Simulation summary

We ran HSE06 on r²SCAN geometries on the Shockley partial of 30° character in GaSb (gallium antimonide) (space group F4̄3m) (Burgers vector 1/6⟨112⟩, line along ⟨110⟩, glide plane (111), core structure: glide set, with its core atoms paired along the line, dipole array with cores 21 Å apart) (remark: not checked against measurements) and found that its total energy per unit length of dislocation line, E_core + Eel + ESF, Ga/Sb core average is 0.315 eV/Å. When Mn on Hf's site in HfZrO4 (space group Pc) (net spin 2 μB at charge +1 and 3 μB at charge 0) is calculated with DD-r²SCAN (remark: the spin is unsure; may be a broken-symmetry spin state; the host also self-traps holes; from an extrapolated curve; such barriers missed their lab check, and real ones can be far lower), the classical h⁺ capture barrier (CCD curve crossing, q_initial = 0) is 0.00 eV. When V_O + H near the interface of a-Al₂O₃ on a-InGaZnO₄ (depth in a-InGaZnO₄ = 6.4 Å, relative to interface 1) is calculated with HISS (remark: one site in one model; the passivant doesn't stay bonded at the defect; includes a wider rearrangement of the stack; not checked against measurements), the detachment energy of hydrogen as a free atom when the Fermi level lies at the conduction band edge of amorphous InGaZnO₄ is 2.82 eV. We ran DFT (r2SCAN) on an In atom (neighbours O at 2.11, 2.15, 2.19, 2.20, 2.24 and 2.28 Å; nearest metal Ga at 3.01 Å) in amorphous 1:3:2 indium-gallium-zinc oxide (no defects, quench #5) (remark: not checked against measurements; a learned potential made the glass) and found that its In 1s binding energy shift in the initial-state approximation, relative to the In mean in the pristine film is 0.05 eV. We ran LC-ωPBE-D3(BJ)/SMD//B3LYP-D4 with no outer waters on the aqueous equilibrium [Mg(H2O)6]²⁺ + C2H4O7P2⁴⁻ ⇌ [Mg(C2H4O7P2)(H2O)4]²⁻ + 2 H2O (ligand, in any protonation state: 1-hydroxyethane-1,1-diphosphonate) (remark: the same calculation in ωB97M-V/SMD missed its lab check; the method's mean absolute error on like measurements is 8.8 log units) and found that its log10 of the association constant at 25 °C is 26.7. We ran rev-vdW-DF2 on the reaction Si(CH3)2(OH)* → Si(CH3)2* + OH* on Ru(0001) (remark: this method missed its lab check) and found that its energy barrier for the surface reaction from the adsorbed initial state is 0.74 eV. We ran RPBE//r²SCAN+rVV10 on the reaction I(g) → I(surface) on copper (111) surface, bare before adsorption, with 13.7 × 10¹⁴ I atoms/cm² adsorbed (in-plane supercell area: 0.66 nm2) (remark: r2SCAN+rVV10 missed its lab check; a rebuilt layer, which a real surface needn't reach; r2SCAN+rVV10's magnetism here may be an artefact) and found that its cumulative average reaction energy up to this coverage, starting from zero is -1.49 eV. When polar orthorhombic (Pca21) ZrO₂ with Gd on 6.25% of the cation sites and F on 3.12% of the anion sites (unstressed, one Zr₃₀Gd₂O₆₂F₂ SQS, uniform polarization inversion, SA-type oxygen displacement across the cation planes, Pbcm structure on the path) is calculated with DFT (PBEsol) (remark: the same calculation in r2SCAN+rVV10 missed its lab check; real films switch at far lower fields), the Ec,int from the path's maximum slope, forward direction is 14.9 MV/cm and the intrinsic switching field from the maximum slope of the energy path, backward is 14.4 MV/cm.